Computed values

LaRhGa [P-62m], (10-10) surface, 6.1 Å film; HSE06; computed E_gap: 0.00 eV
Pb2Sn2S3Te [P-1], (100) surface, 6.9 Å film; HSE06 (remark: doubtful: the cells may differ in a second way, such as a distortion that only some of them made, so their differences needn't come from the stated change); computed E_gap: 0.27 eV